{"compound": "AgTe5", "space_group": "#63", "system": "(011) slab", "method": "r2SCAN+rVV10", "specific surface energy [J/m²]": 0.4}
{"compound": "CaAl12O19", "space_group": "P63/mmc", "system": "(10-10) surface", "method": "DFT (r2SCAN)", "specific surface energy [J/m²]": 2.1}
{"compound": "ZrPdZn", "space_group": "#194", "system": "(10-13) slab", "method": "DFT (r2SCAN)", "specific surface energy [J/m²]": 1.6}
{"compound": "Sr5Rh14B10", "space_group": "#69", "system": "(013) slab", "method": "DFT (r2SCAN)", "specific surface energy [J/m²]": 1.7}
{"compound": "Ca2Au3Ga5", "space_group": "Ibam", "system": "(130) surface", "method": "DFT (r2SCAN)", "specific surface energy [J/m²]": 0.9}
{"compound": "Nb4CuSi", "space_group": "P4/mcc", "system": "(111) surface", "method": "DFT (r2SCAN)", "specific surface energy [J/m²]": 2.5}
{"compound": "Y2Zn3", "space_group": "Immm", "system": "(112) surface", "method": "DFT (r2SCAN)", "specific surface energy [J/m²]": 1.1}
{"compound": "TiW31", "space_group": "Fm-3m", "system": "(331) surface", "method": "DFT (r2SCAN)", "specific surface energy [J/m²]": 3.8}
{"compound": "Ni15Zn4Ge", "space_group": "#123", "system": "(102) slab", "method": "DFT (r2SCAN)", "specific surface energy [J/m²]": 2.3}
{"compound": "Ca2Ni3O8", "space_group": "#12", "system": "(31-1) slab, no spin", "method": "DFT (r2SCAN)", "specific surface energy [J/m²]": 1.1}
{"compound": "ZrTa2Pd9", "space_group": "#139", "system": "(114) slab", "method": "DFT (r2SCAN)", "specific surface energy [J/m²]": 2.1}
{"compound": "Co3Al2Si", "space_group": "P-3m1", "system": "(11-20) surface", "method": "DFT (r2SCAN)", "specific surface energy [J/m²]": 2.1}
{"compound": "CaAg5In", "space_group": "#62", "system": "(010) slab", "method": "DFT (r2SCAN)", "specific surface energy [J/m²]": 0.8}
{"compound": "MgZn2Te2S", "space_group": "#44", "system": "(100) slab", "method": "r2SCAN+rVV10", "specific surface energy [J/m²]": 0.4}
{"compound": "ReO2F3", "space_group": "#64", "system": "(101) slab", "method": "r2SCAN+rVV10", "specific surface energy [J/m²]": 0.1}
{"compound": "Cu2ScO4", "space_group": "C2/c", "system": "(110) surface", "method": "DFT (r2SCAN)", "remark": "may be polar", "specific surface energy [J/m²]": 1.4}
{"compound": "Er4Sb3Se", "space_group": "#166", "system": "(01-15) slab", "method": "r2SCAN+rVV10", "specific surface energy [J/m²]": 0.9}
{"compound": "Cu15Te8", "space_group": "#156", "system": "(0001) slab", "method": "DFT (r2SCAN)", "specific surface energy [J/m²]": 0.1}
{"compound": "Rh2CdSi", "space_group": "#123", "system": "(102) slab", "method": "DFT (r2SCAN)", "specific surface energy [J/m²]": 1.6}
{"compound": "SrTi5O11", "space_group": "#14", "system": "(011) slab", "method": "DFT (r2SCAN)", "specific surface energy [J/m²]": 0.9}
{"compound": "NaBa3TaO6", "space_group": "R-3c", "system": "(10-11) surface", "method": "DFT (r2SCAN)", "specific surface energy [J/m²]": 1.0}
{"compound": "LiMn3O6", "space_group": "#8", "system": "(001) slab", "method": "DFT (r2SCAN)", "remark": "may be polar", "specific surface energy [J/m²]": 1.0}
{"compound": "LaPd2Al2", "space_group": "#129", "system": "(111) slab", "method": "DFT (r2SCAN)", "specific surface energy [J/m²]": 1.3}
{"compound": "D024 ZrPd3", "space_group": "#194", "system": "(10-11) slab", "method": "DFT (r2SCAN)", "specific surface energy [J/m²]": 2.0}
{"compound": "Zr8O2N", "space_group": "#164", "system": "(0001) slab", "method": "DFT (r2SCAN)", "specific surface energy [J/m²]": 1.4}
{"compound": "Gd2MoO6", "space_group": "C2/c", "system": "(241) surface", "method": "DFT (r2SCAN)", "specific surface energy [J/m²]": 1.0}
{"compound": "Y17GaIr6O36", "space_group": "P1", "system": "(1-10) surface", "method": "DFT (r2SCAN)", "remark": "perhaps lowered by a distortion", "specific surface energy [J/m²]": 1.5}
{"compound": "Hf4In5Al", "space_group": "P4/m", "system": "(130) surface", "method": "r2SCAN+rVV10", "specific surface energy [J/m²]": 1.6}
{"compound": "La3CuSn2", "space_group": "#62", "system": "(013) slab", "method": "r2SCAN+rVV10", "specific surface energy [J/m²]": 1.0}
{"compound": "CaGdAl4", "space_group": "#216", "system": "(211) slab", "method": "DFT (r2SCAN)", "specific surface energy [J/m²]": 1.1}
{"compound": "Zn2GeSiP4", "space_group": "#82", "system": "(102) slab", "method": "DFT (r2SCAN)", "specific surface energy [J/m²]": 1.0}
{"compound": "Zr3Co8Al", "space_group": "#160", "system": "(10-14) slab", "method": "DFT (r2SCAN)", "specific surface energy [J/m²]": 2.4}